α-Al2O3 (space group R-3c), Ga on Al's site next to interstitial H, charge 0, spin 1/2, about C3 symmetry, nucleus: Al with 6 O at 1.85 to 1.99 Å, 2.79 Å from the atom with the most spin, mean of 6 alike by r2SCAN on HSE06 geometries (remark: this charge is never the stable one) → aluminum-27 nuclear quadrupole coupling eQV_zz/h 1.80 MHz, spin-up minus spin-down electron count in the atom's Voronoi cell -0.001 electrons
wurtzite AlN (space group P63mc), Pt on Al's site, charge +2, spin 1/2, about Cs symmetry, nucleus: Al with 4 N at 1.86 to 1.95 Å, 3.23 Å from the atom with the most spin, mean of 2 alike by PBEsol on HSE06 geometries → aluminum-27 nuclear quadrupole coupling eQV_zz/h 6.57 MHz, spin-up minus spin-down electron count in the atom's Voronoi cell 0.009 electrons
HfO2 (space group Pca21), Al on Hf's site next to Ti on Hf's site, charge 0, spin 1/2, about C1 symmetry, nucleus: Al with 6 O at 1.88 to 2.03 Å, part of the defect, 1.88 Å from the atom with the most spin by PBEsol on HSE06 geometries (remark: a lower, rearranged state exists; the electron may be partly the host's own) → aluminum-27 nuclear quadrupole coupling eQV_zz/h -5.81 MHz, spin-up minus spin-down electron count in the atom's Voronoi cell -0.007 electrons